First-principles data

HISS predicts that F on O's site in amorphous Ga-Zn oxide (Ga:Zn = 5:1) (at an O site originally bonded to Ga at 1.81 Å, Ga at 1.87 Å, Ga at 1.96 Å) (remark: a learned potential made the glass; not checked against measurements; one site in one model; includes a lasting rearrangement of the glass) has a transition level below conduction band (+1/-1) of 0.21 eV.

HSE06 (relaxed in HSE06) predicts that the Cl_O defect in a-In-Ga-O (In/Ga = 1/2) (O site, first coordination shell in the undefected structure: 2 Ga (1.94, 1.97 Å) + 1 In (2.19 Å)) (remark: a learned potential made the glass; not checked against measurements; one site in one model; includes a lasting rearrangement of the glass) has a transition level below conduction band (+1/-1) of -0.71 eV.

HSE predicts that N_O in low-density a-InGaZnO4 (4.75 g/cm³) (O site, first coordination shell in the undefected structure: 2 Ga (1.86, 1.89 Å) + 1 In (2.23 Å)) (remark: a learned potential made the glass; not checked against measurements, and a related check on crystals missed; a single hole may be bound too weakly; one site in one model; includes a lasting rearrangement of the glass) has a transition level below conduction band (+1/0) of 0.66 eV and a transition level above valence band (+1/0) of 2.04 eV.

HISS predicts that hydrogen interstitial (H_i) in a-In-Ga-Zn-O with In:Ga:Zn = 2:1:1 (per-site values, averaged) (remark: a learned potential made the glass; not checked against measurements) has a transition level below conduction band (+1/-1, counting only the hydride at -1) of -0.68 eV.